First-principles data

Formula, Space group, Theory, Largest unsigned sphere-projected magnetic moment among manganese sites [μ_B]
K4CaMn3F12, Im-3m, DFT-HSE06, 4.21